Calculations on SnMg₄GeSi₂N₈ [P1] with LDA (remark: doubtful: it includes the strain energy of another functional's geometry) yield a mixing energy relative to Mg₂GeSiN₄ and Mg₂SnSiN₄ in the Pc structure of 7.969 meV/atom.